formula  symmetry  case  method  log₁₀ D*(Na) (value or upper bound, 600 K, 2% Na vacancies, uMLIP MD) [cm²/s]  log₁₀ of the MD-simulated 600 K Na ionic conductivity σ (Na vacancy fraction 2%, universal MLIP, may be an upper limit) [S/cm]  activation energy for Na diffusion with 2% Na vacancies from MD with a universal potential [eV]
Na2O  Fm-3m  element: Na, temperature: 600, vacancies: 2  PET-MAD, by classical dynamics  -6.50  -1.20  0.28